GFN1-xTB (tight binding) run on 4H-Ge, biaxial ε_∥ = +2.4%, (0001) plane finished: lowest Γ-point phonon frequency excluding acoustic modes (imaginary reported as negative) = 42.45 cm⁻¹
LDA run on Ag2SeBr6 [Fm-3m] finished: lowest Γ-point phonon frequency excluding acoustic modes (imaginary reported as negative) = -101.5 cm⁻¹
PET-OMat-S (machine-learned potential) run on awaruite (Ni3Fe) finished: lowest Γ-point phonon frequency excluding acoustic modes (imaginary reported as negative) = 202.1 cm⁻¹
MACE-MPA-0 (machine-learned potential) run on Al2CuNi [P4/mmm], biaxial ε_∥ = -2%, (001) plane finished: lowest Γ-point phonon frequency excluding acoustic modes (imaginary reported as negative) = 132.1 cm⁻¹
PET-MAD-S 1.6+D3(BJ) (machine-learned potential) run on InScYN3 [Pmmm] finished: lowest Γ-point phonon frequency excluding acoustic modes (imaginary reported as negative) = 83.27 cm⁻¹
MACE-MPA-0 (machine-learned potential) run on GaGdGe [P-6m2] finished: lowest Γ-point phonon frequency excluding acoustic modes (imaginary reported as negative) = -71.36 cm⁻¹
PBE+U run on Mg2CdZnO4 [P3m1], at 1.5 GPa finished: lowest Γ-point phonon frequency excluding acoustic modes (imaginary reported as negative) = 54.71 cm⁻¹
SevenNet-l3i5 (machine-learned potential) run on ordered Cd0.5Zn0.5In2O4 [F-43m] finished: lowest Γ-point phonon frequency excluding acoustic modes (imaginary reported as negative) = 76.80 cm⁻¹
PBE run on δ-SnAu [P6_3/mmc], [0001]–[11-20] shear strain: +4.5% (remark: doubtful: the differences between the cells may be largely numerical noise or rounding) finished: lowest Γ-point phonon frequency excluding acoustic modes (imaginary reported as negative) = 53.67 cm⁻¹
SevenNet-l3i5 (machine-learned potential) run on GePbCSn [P3m1] finished: lowest Γ-point phonon frequency excluding acoustic modes (imaginary reported as negative) = 35.43 cm⁻¹
SevenNet-l3i5 (machine-learned potential) run on TiTa [Cmmm] finished: lowest Γ-point phonon frequency excluding acoustic modes (imaginary reported as negative) = 74.25 cm⁻¹
PET-OMat-S (machine-learned potential) run on ordered Cd0.5Hg0.5BeS2 [P3m1] finished: lowest Γ-point phonon frequency excluding acoustic modes (imaginary reported as negative) = 27.45 cm⁻¹
PBE run on KTlI2 [P-3m1] finished: lowest Γ-point phonon frequency excluding acoustic modes (imaginary reported as negative) = 32.57 cm⁻¹, ε_∞ (isotropic average) = 3.829
PBE run on ZnMg2O3 [P-3m1], -3% [0001] uniaxial strain finished: lowest Γ-point phonon frequency excluding acoustic modes (imaginary reported as negative) = 145.8 cm⁻¹
PBEsol run on Ca2NI [R-3m] finished: lowest Γ-point phonon frequency excluding acoustic modes (imaginary reported as negative) = 82.07 cm⁻¹
PET-OMat-S (machine-learned potential) run on NiRuSi2 [P4/mmm] finished: lowest Γ-point phonon frequency excluding acoustic modes (imaginary reported as negative) = 108.3 cm⁻¹